With r2SCAN+rVV10, we obtain for supported Au_3 cluster on bare β-phase Si₃N₄(0001) (most stable three-dimensional or standing geometry) (remark: the surface is metastable, as it has a lower form) a shortest intracluster Au–Au distance of 2.51 Å, a d_min to surface N of 2.08 Å, a Bader net charge on the supported cluster (positive = electron-deficient) of -0.40 e, a net spin magnetization of the cluster by Hirshfeld partitioning of 0.5 Bohr magnetons and an adhesion energy relative to the free cluster frozen in its supported geometry (positive = bound) of 5.61 eV.
With r2SCAN+rVV10, we obtain for a cluster of 3 Au atoms on Ru(0001) precovered with 0.25 ML of O at hcp sites in a (2×2) pattern (lowest in energy among the flat-lying isomers) (remark: the slab's magnetism may be an artefact) a shortest intracluster Au–Au distance of 2.71 Å, a d_min to surface Ru of 2.61 Å, a Bader net charge on the supported cluster (positive = electron-deficient) of -0.43 e, a net spin magnetization of the cluster by Hirshfeld partitioning of 0.0 Bohr magnetons and an adhesion energy relative to the free cluster frozen in its supported geometry (positive = bound) of 6.44 eV.
With r2SCAN+rVV10, we obtain for the Au_6 cluster on a 1T-HfS₂ monolayer (most stable three-dimensional or standing geometry) a shortest intracluster Au–Au distance of 2.60 Å, a d_min to surface S of 2.37 Å, a Bader net charge on the supported cluster (positive = electron-deficient) of 0.04 e, a net spin magnetization of the cluster by Hirshfeld partitioning of 0.0 Bohr magnetons and an adhesion energy relative to the free cluster frozen in its supported geometry (positive = bound) of 2.24 eV.
With r2SCAN+rVV10, we obtain for Au_4 on bare Si(100)-p(2×2) featuring buckled surface dimers, no passivation (most stable three-dimensional or standing geometry) (remark: may include a change of the surface itself) a shortest intracluster Au–Au distance of 2.64 Å, a d_min to surface Si of 2.29 Å, a net spin magnetization of the cluster by Hirshfeld partitioning of 0.0 Bohr magnetons and an adhesion energy relative to the free cluster frozen in its supported geometry (positive = bound) of 8.73 eV.